First-principles data

Task: estimate the LAK on r²SCAN geometries result for AlN (P63mc) with As on 2.78% of the N sites (1.3×10²¹ cm⁻³) (periodic array of neutral dopants, at the undoped r2SCAN lattice, no spin-orbit coupling) (remark: not checked against measurements; the valence band edge is ill-defined).
Answer: valence band edge shift due to doping (lowest split component) -0.198 eV, spectral weight w of the lowest-lying state split from the VB edge 74 %, energy of the second-lowest VBM-derived level in the doped crystal relative to the undoped VBM 0.763 eV and share of the valence-band-edge spectral weight in the second-lowest split level 23 %

Task: estimate the LAK on r²SCAN geometries result for an O atom (bonded to 3 In and 1 Ga; 3.11 Å from the defect) at interstitial H (charge -1; as a hydroxyl; nearest metals In at 2.5 Å, In at 2.6 Å, In at 2.7 Å, In at 2.7 Å and In at 3.0 Å) in amorphous In-Ga-Zn-O (In:Ga:Zn = 10:1:1) (remark: such values missed their lab check; a learned potential made the glass; it may ionize in a larger cell; metals trap two of the electrons, and in HSE06 such forms are almost never as stable as charge +1; includes a lasting rearrangement of the glass).
Answer: NQCC C_Q for ¹⁷O -2.21 MHz

Q: What does PBEsol ΔSCF on r²SCAN geometries give for tin replacing gallium neighboring zinc replacing gallium (Sn_Ga–Zn_Ga) in β-gallium sesquioxide (charge 0, on the Ga site with 6 O at 1.94 to 2.07 Å, atom: Sn with 6 O at 1.99 to 2.12 Å, part of the defect) (remark: such values missed their lab check, which had only other elements)?
A: The Sn 3d XPS chemical shift vs. Sn on the Ga site (q = +1) is -0.47 eV.

Task: estimate the DD-r²SCAN result for boron replacing silicon neighboring chlorine replacing carbon (B_Si–Cl_C) in 4H-carborundum in P6_3mc, hexagonal (ground-state structure at each charge state q) (remark: not checked against measurements).
Answer: transition level ε(2+/1+) measured from the VBM 2.27 eV, pressure dependence of the (+2/+1) level above E_V, d(E_T − E_V)/dP 5 meV/GPa and pressure coefficient of the energy separation from the (+2/+1) level up to the CBM -2 meV/GPa

Q: What does HISS + transition-state theory with r²SCAN prefactors give for H at an interstitial site in amorphous In-Zn oxide (In:Zn = 1:3 at. ratio) (independent structural model 4 with 153 atoms) (remark: a learned potential made the glass; the activation energy is too high, to judge by measurements)?
A: The log10 diffusion coefficient (cm²/s) of the defect with charge +1 at T = 100 °C is -15.3.

Task: estimate the r2SCAN result for trimolybdenum silicide in Pm-3n, cubic (Cr3Si-type, uniaxial tension along [111], other stress components relaxed).
Answer: ε_trans along [1-10] at ε_axial = +1% -0.3 %, ε_trans along [1-10] at ε_axial = +2.5% -0.7 %, ε_trans along [1-10] at ε_axial = +5% -1.4 %, ε_trans along [1-10] at ε_axial = +7.5% -2.1 %, ε_trans along [1-10] at ε_axial = +10% -2.7 % and ε_trans along [1-10] at ε_axial = +12.5% -3.3 %

Task: estimate the r²SCAN on r²SCAN+rVV10 geometries result for an O atom (bonded to N, and to 2 Hf of the surface) of intact adsorbed N2O on pristine monoclinic HfO2(001) (adsorption density 0.95 nm⁻²) (remark: the surface is metastable, as it has a lower form).
Answer: Bader charge on O in the ground state -0.83 e, Bader charge on core-ionised O, counting the hole's positive charge -0.51 e and ΔN_Bader of the adsorbate (core-hole state minus ground state, overestimates charge transfer) 0.42

Task: estimate the LC-ωPBE-D3(BJ)/SMD//B3LYP-D4 result for the aqueous cleavage of the Si-O bond of Si(CH3)2(OH)-OSiH3 (a cluster model of a low-k organosilicate) by H2F3⁻ (3 further explicit waters, etchant at 1 mol/L, associative path) (remark: this method missed its lab check; the change with temperature is unreliable).
Answer: base-10 logarithm of the per-bond Eyring rate in s⁻¹ at 80 °C and an etchant concentration of 1 mol L⁻¹ -0.5